{"formula": "Al2GaIn3As6", "sg": "Cm, monoclinic", "case": "neutral vacancy on the As sublattice (next to 2 Ga and 2 In), 36-atom supercell", "xc": "HSE06", "theoretical widest gap in the density of states around E_F [eV]": 0.831, "theoretical electronic gap between occupied and empty levels [eV]": 0.000}
{"formula": "Sn4TiS5Se5", "case": "neutral vacancy on the Se sublattice (site 4 of 5) in a sheet, 30-atom supercell", "xc": "PBEsol", "remark": "doubtful: it relaxed to a cell whose proportions differ from the given one's by over 8%", "theoretical widest gap in the density of states around E_F [eV]": 0.298, "theoretical electronic gap between occupied and empty levels [eV]": 0.298}